Computed values

double perovskite CoO6OsSr2 (100) surface (I4/m, no. 87), film thickness 11.0 Å by HSE06 (remark: doubtful) -> largest local magnetic moment (spin contribution) 2.967 Bohr magnetons
magnesium neodymium titanium oxide MgNd2TiO6 (P21/c, no. 14) by HISS -> largest local magnetic moment (spin contribution) 2.885 Bohr magnetons
GeNa2O3 (Cm, no. 8), neutral Na vacancy defect, 36-atom supercell by r2SCAN -> largest local magnetic moment (spin contribution) 0.231 Bohr magnetons
α-O4TeV by optPBE-vdW -> largest local magnetic moment (spin contribution) 0.983 Bohr magnetons